Computed values

1. WMoN2 (Imm2), (100) facet, d_slab = 8.6 Å: PET-OMAD-S (machine-learned potential) surface formation energy 1.97 J m-2
2. chalcopyrite CuGaSe2 (I-42d), (110) surface, 7.9 Å film: MS2 (remark: doubtful: it includes the strain energy of another functional's geometry) surface formation energy 0.38 J m-2
3. B3As2Sb (P3m1), (11-20) facet, d_slab = 3.5 Å: PW91 (remark: doubtful: it includes the strain energy of another functional's geometry) surface formation energy 0.89 J m-2
4. CoCu (C2/m), (100) facet, d_slab = 8.2 Å: MACE-MPA-0 (machine-learned potential) surface formation energy 1.57 J m-2
5. Ni3Ga2Sb2 (C2/m), (110) facet, d_slab = 7.3 Å: LDA (remark: doubtful: it includes the strain energy of another functional's geometry) surface formation energy 1.28 J m-2
6. bcc Fe (Im-3m), (110) surface, 16.0 Å film: PBEsol (remark: doubtful: it includes the strain energy of another functional's geometry) surface formation energy 2.88 J m-2; vs experiment: Fe (Im-3m): mean surface energy = 2 J/m²
7. tetragonal YOCl, (100) facet, d_slab = 7.8 Å: PBE surface formation energy 0.63 J m-2
8. beta-Si3N4, (0001) facet, d_slab = 7.3 Å: r2SCAN (remark: doubtful: it includes the strain energy of another functional's geometry) surface formation energy 3.04 J m-2; vs experiment: Si3N4 (phase not stated): mean surface energy = 1.8 J/m² (clean powder surface)